Within MS2, Cr3Si (Fm-3m) (+1% biaxial strain in the (110) plane) (remark: doubtful) is found to have a calculated Eg of 0.0 eV. Experimentally, unstrained Cr3Si (A15, Pm-3n) has a band gap of 0 eV (metallic, no gap).
Nb2CN (P4/mmm) was studied in PBE, where its average volume per atom equals 11 Å^3/atom.
Within PBE, Ge4Si5C5 (Cm) is found to have an electronic density of states near the Fermi level (within about 0.4 eV) of 0.164 states/eV per atom.
Si3As4 (P31c) (-2.4% biaxial strain in the (0001) plane) was studied in PET-MAD-S 1.6+D3(BJ) (machine-learned potential) (remark: without LO-TO splitting), where its top zone-centre optical mode equals 448 1/cm.